Simulation summary

- Mn-Pd-Ni compound MnPdNi4 in No. 216, neutral nitrogen at an interstitial site, pure-element reservoirs, 24-atom supercell: r2SCAN meta-GGA formation energy 0.84 eV
- Y6BiAs2S3 in No. 2, neutral sulfur vacancy defect (site 2 of 2), pure-element reservoirs, 36-atom supercell: optB88-vdW (remark: doubtful: it includes the strain energy of another functional's geometry) formation energy 4.86 eV
- InNiSb in F-43m, neutral Sb-on-Ni antisite, 24-atom cell, from the pure elements: DFT (PBEsol) (remark: doubtful) formation energy 3.05 eV
- ordered Zr0.75Ti0.25N in No. 65, neutral hydrogen at an interstitial site, pure-element reservoirs, 32-atom supercell: r2SCAN meta-GGA formation energy 1.42 eV
- Ba-Sr-Ca compound Ba3Sr3Ca8 in No. 2, neutral antisite strontium on the calcium sublattice (next to 4 Ba, 6 Ca and 2 Sr), pure-element reservoirs, 28-atom supercell: HSE06 hybrid DFT (remark: doubtful: it includes the strain energy of another functional's geometry) formation energy 0.03 eV
- Ag-Al compound AgAl in No. 12, neutral aluminum vacancy defect (next to 4 Ag and 8 Al), 24-site supercell, μ_Ag at the Ag-rich limit: DFT (PBEsol) formation energy 0.82 eV
- Ca-La-In compound CaLa2In9 in No. 123, neutral indium vacancy defect (site 1 of 4), pure-element reservoirs, 24-atom supercell: MS0 (remark: doubtful: it includes the strain energy of another functional's geometry) formation energy 1.03 eV
- MnFeNi6 in P4/mmm, neutral Ni vacancy (next to 2 Fe, 2 Mn and 8 Ni), 32-atom cell, from the pure elements: optPBE-vdW (remark: doubtful: it includes the strain energy of another functional's geometry) formation energy 1.43 eV
- ZrTaNb4N6 in P3m1, neutral Nb vacancy (site 3 of 4), 48-atom cell, from the pure elements: PET-OMat-S (machine-learned potential) formation energy 1.60 eV
- palladium copper arsenide Pd4Cu3As in No. 139, neutral arsenic vacancy defect, pure-element reservoirs, 32-atom supercell: DFT (PBEsol) formation energy 1.59 eV
- KIBr6 in No. 12, neutral antisite bromine on the iodine sublattice, pure-element reservoirs, 40-atom supercell: HSE06 hybrid DFT formation energy 0.39 eV
- ScNbSi in I4/mmm, neutral Si vacancy, 30-atom cell, from the pure elements: DFT (PBEsol) formation energy 3.12 eV